Calculated properties

Calculations on the (010) surface of BaCu2P4 (space group Fddd) (7.5 Å film) with r2SCAN yield a surface formation energy of 0.79 J/m2.
Calculations on Li on the Pd site (Li(Pd)) in trigonal Y3PdAg2 (space group #164) (site fraction 1/6) with PBEsol yield a substitutional energy of 1.70 eV.